| crystal | space group | method | result | measured |
|---|---|---|---|---|
| Li₂ZnW₂O₈ | #2 | r²SCAN shifted to the HSE06 gap | n (λ = 589 nm, E at 32° to c) 2.10; index of refraction at 28° to the a-axis for a wavelength of 589 nm 2.18; refractive index at 589 nm for light polarized at 59° to b 2.21 | - |
| Cs₂Li₄BiAs | #25 | r²SCAN shifted to the HSE06 gap with spin–orbit coupling | refractive index n_a at 589 nm 3.01; b-axis refractive index at 589 nm 3.06; refractive index at 589 nm for light polarized along c 3.02 | - |
| Na₅FeF₈ | #65 | r²SCAN+U shifted to the HSE06 gap | refractive index n_a at 589 nm 1.36; b-axis refractive index at 589 nm 1.35; refractive index at 589 nm for light polarized along c 1.37 | - |
| Mo₂CrSi₆ | #21 | r²SCAN shifted to the HSE06 gap | refractive index n_a at 589 nm 6.69; b-axis refractive index at 589 nm 6.44; refractive index at 589 nm for light polarized along c 5.70 | - |
| TiO2 | Pbcn | r²SCAN shifted to the HSE06 gap | refractive index n_a at 589 nm 2.53; b-axis refractive index at 589 nm 2.50; refractive index at 589 nm for light polarized along c 2.61 | TiO2 (phase not stated): refractive index = 2.75 (at 488 nm, in the basal plane); TiO2 (rutile, P42/mnm): refractive index = 2.7 (at 1000 nm, along c) |
| Na₂PbNpS₄ | #10 | r²SCAN shifted to the HSE06 gap | n (λ = 589 nm, E nearly ⊥ bc) 2.42; b-axis refractive index at 589 nm 2.71; n (λ = 589 nm, E at 4° to c) 2.79 | - |
| C₁₂H₈O₄ | #2 | r²SCAN+rVV10 shifted to the HSE06 gap | index of refraction at 20° to the a-axis for a wavelength of 589 nm 1.53; n (λ = 589 nm, E at 55° to c) 1.93; refractive index at 589 nm for light polarized at 33° to b 2.15 | - |
| MnCr₂TiSe₆ | #146 | r²SCAN shifted to the HSE06 gap | ordinary refractive index at 589 nm 3.06; refractive index at 589 nm for light polarized along c 2.81 | - |
| BaRh(SO₄)₂ | #2 | r²SCAN shifted to the HSE06 gap | refractive index at 589 nm for light polarized at 41° to b 1.71; index of refraction at 18° to the a-axis for a wavelength of 589 nm 1.74; n (λ = 589 nm, E at 41° to c) 1.77 | - |
| In3AlO6 | R-3 | r²SCAN shifted to the HSE06 gap | ordinary refractive index at 589 nm 1.97; refractive index at 589 nm for light polarized along c 1.96 | - |
| Rb2HfO2(OH)2 | C2/m | r²SCAN shifted to the HSE06 gap | n (λ = 589 nm, E nearly ⊥ bc) 1.69; b-axis refractive index at 589 nm 1.71; n (λ = 589 nm, E at 4° to c) 1.80 | - |
| RbFeBP₂O₈(OH) | #14 | r²SCAN+U shifted to the HSE06 gap | b-axis refractive index at 589 nm 1.64; refractive index n_a at 589 nm 1.66; refractive index n for 589 nm light polarised normal to (001) 1.68 | - |
| CaMgSn₂Se₄ | #10 | r²SCAN+rVV10 shifted to the HSE06 gap | n (λ = 589 nm, E at 11° to c) 3.65; b-axis refractive index at 589 nm 3.66; index of refraction at 30° to the a-axis for a wavelength of 589 nm 3.79 | - |
| YAuO2 | P63/mmc | r²SCAN shifted to the HSE06 gap | ordinary refractive index at 589 nm 2.41; refractive index at 589 nm for light polarized along c 2.23 | - |
| Sr₃ZnRu₂O₉ | #164 | r²SCAN shifted to the HSE06 gap | ordinary refractive index at 589 nm 2.73; refractive index at 589 nm for light polarized along c 2.79 | - |
| HfZrN₂I₂ | #25 | r²SCAN+rVV10 shifted to the HSE06 gap | refractive index n_a at 589 nm 2.77; b-axis refractive index at 589 nm 2.50; refractive index at 589 nm for light polarized along c 2.41 | - |
| Rb₂CuAuF₈ | #71 | r²SCAN shifted to the HSE06 gap | refractive index n_a at 589 nm 1.47; b-axis refractive index at 589 nm 1.72; refractive index at 589 nm for light polarized along c 1.75 | - |
| Na2CeTeO6 | R-3 | r²SCAN shifted to the HSE06 gap | ordinary refractive index at 589 nm 1.99; refractive index at 589 nm for light polarized along c 1.97 | - |
| K₂MnHf₃S₈ | #160 | r²SCAN+rVV10 shifted to the HSE06 gap | ordinary refractive index at 589 nm 2.69; refractive index at 589 nm for light polarized along c 2.23 | - |
| Sr2WN3 | P-1 | r²SCAN shifted to the HSE06 gap | index of refraction at 589 nm for light polarized almost perpendicular to the ac-plane 2.57; index of refraction at 24° to the a-axis for a wavelength of 589 nm 2.75; n (λ = 589 nm, E at 43° to c) 2.98 | - |
| C₁₆H₁₆BrNO | #4 | r²SCAN+rVV10 shifted to the HSE06 gap | n (λ = 589 nm, E at 26° to c) 1.70; b-axis refractive index at 589 nm 1.87; index of refraction at 22° to the a-axis for a wavelength of 589 nm 1.91 | - |
| InVF₃ | #12 | r²SCAN+U+rVV10 shifted to the HSE06 gap | index of refraction at 21° to the a-axis for a wavelength of 589 nm 1.96; n (λ = 589 nm, E at 40° to c) 2.32; b-axis refractive index at 589 nm 2.41 | - |
| Pb₂OsF₈ | #2 | r²SCAN+rVV10 shifted to the HSE06 gap | refractive index at 589 nm for light polarized at 54° to b 1.82; index of refraction at 14° to the a-axis for a wavelength of 589 nm 1.84; n (λ = 589 nm, E at 34° to c) 1.86 | - |
| PbCrVO₅ | #15 | r²SCAN+U shifted to the HSE06 gap | index of refraction at 12° to the a-axis for a wavelength of 589 nm 2.31; n (λ = 589 nm, E at 37° to c) 2.32; b-axis refractive index at 589 nm 2.40 | - |